orthorhombic SrRuSi2 in Cmcm, (110) surface
functional: DFT (r2SCAN)
remark: perhaps lowered by a distortion
surface formation energy: 1.02 J/m2

orthorhombic CoPd2Te2 in Ibam
functional: r2SCAN+rVV10
calculated density: 9.71 g/cc
energy relative to competing phases: 53 meV/atom
cohesive energy Ec: 4.02 eV per atom
electronic DOS g(EF): 0.38 per eV per atom